Simulation summary

Co2GeMn [Pmn21]
functional: r²SCAN
V/N: 12 Å3/atom